Calculated properties

| formula | symmetry | theory | calculated bandgap [eV] |
|---|---|---|---|
| Br6CuRu2 | Cm, no. 8 | r2SCAN | 0.0 |
| PdSSi | Pca21, no. 29 | HSE06 with spin-orbit coupling | 0.9 |
| Ca3GeS4Y2 | C2/m, no. 12 | HSE06 | 0.0 |
| LiNi2Sb | Fm-3m, no. 225 | HSEsol | 0.0 |